Computed values

The (110) surface of Pt2Ni8Ga (C2/m) (10.4 Å film) was studied in DFT (PBEsol), where its surface formation energy equals 2.60 J m-2.

ordered Ba0.75Sr0.25O2 (Immm, orthorhombic) was studied in r2SCAN meta-GGA, where its E_form equals -2.07 eV/atom.

Within DFT-LDA, an ordered Ta0.875Nb0.125(100) slab (I4/mmm, tetragonal) (film thickness 9.3 Å) (remark: doubtful) is found to have an average DOS within approximately ±0.2 eV of the Fermi level of 1.417 states/eV per atom.

Within PBEsol+D3(BJ), a Zn-for-Ga substitution in sodium hexafluorogallate (Na3GaF6) (R-3, rhombohedral) (on 1 of 4 sublattice sites) is found to have a total magnetic moment per cell of 1 Bohr magnetons and a maximum atom-resolved spin moment of 0.236 Bohr magnetons.

A Mg-for-Al substitution (site 1 of 2) in D022 vanadium trialuminide (on 1 of 27 sublattice sites) was studied in r2SCAN meta-GGA, where its substitution energy E_sub equals 0.98 eV.

RuNi3Ge2 (Pmc21) was studied in DFT (PBEsol), where its cell volume per atom equals 12.1 Å^3/atom.

Within r2SCAN meta-GGA, BeCdSn2As4 (I-42m, tetragonal) is found to have a cell volume per atom of 25.1 Å^3/atom.

CaAs2 (Pnma) was studied in DFT (PBEsol), where its computed band gap equals 0.00 eV.

Within r2SCAN+rVV10, a neutral Ni-on-Ga antisite defect in Fe6NiGaN2 (Fm-3m, cubic) (supercell size: 40 atoms) is found to have an average DOS within approximately ±0.4 eV of the Fermi level of 0.762 states/eV per atom, a spin polarization near EF of -71.48 %, a total magnetic moment per cell of 63.92 Bohr magnetons and a maximum atom-resolved spin moment of 2.554 Bohr magnetons.

Within HISS, a ScZr4In(010) slab (Cmmm, orthorhombic) (film thickness 21.2 Å) (remark: doubtful: it includes the strain energy of another functional's geometry) is found to have a surface formation energy of 2.27 J m-2.

A P-for-Se substitution in TaPtSe2Te2 (P-3m1, trigonal) (on 1 of 8 sublattice sites) was studied in HSE06 hybrid DFT, where its average DOS within approximately ±0.4 eV of the Fermi level equals 0.306 states/eV per atom.

A neutral Ca vacancy in CaSnAs2O8 (C2/m) (48-atom cell) was studied in mTASK, where its total magnetic moment per cell equals 2 Bohr magnetons and its maximum atom-resolved spin moment equals 0.757 Bohr magnetons.

Within optB88-vdW, a Hf2TiRh3(110) slab (P4/mmm, tetragonal) (film thickness 8.7 Å) (remark: doubtful: it includes the strain energy of another functional's geometry) is found to have a surface formation energy of 1.82 J m-2.

Ag substituting for Y in fergusonite YNbO4 (C2/c) (1 in 8) was studied in HSE06 hybrid DFT, where its unit cell dimension a equals 6.950 angstrom, its cell length b equals 11.03 angstrom, its c equals 5.043 angstrom, its average distance from the dopant site to its 8 nearest neighbors equals 2.436 angstrom and its per-atom volume change ΔV/V0 equals -0.052 %.

Sc3Sn2Si3 (P-62m, hexagonal) was studied in MS2, where its average DOS within approximately ±0.4 eV of the Fermi level equals 0.414 states/eV per atom.

a CsHg2GaSe4(001) slab (I222, orthorhombic) (film thickness 13.7 Å) was studied in r2SCAN+SOC (remark: doubtful: it includes the strain energy of another functional's geometry), where its surface formation energy equals 0.13 J m-2.